DFT results

baddeleyite-type HfO2, N_i defect, overall spin moment 0 μB when the defect charge is +3, 1 μB when it is +2
functional: HSE06 + one-dimensional multiphonon theory
remark: the host also self-traps holes; the repulsion is overstated; such values missed their lab check badly, and real capture can be far faster
direct multiphonon hole capture cross-section at room temperature, charge state +2: 7.1e-21 cm²
direct multiphonon hole capture cross-section at 150 K, charge state +2: 1.9e-22 cm²
direct multiphonon hole capture cross-section at 450 K, charge state +2: 3.8e-20 cm²
C_p (300 K, direct multiphonon capture, defect charge q = +2 before capture): 4.7e-14 cm³/s
activation energy of the hole capture cross section near 300 K for charge state +2: 0.12 eV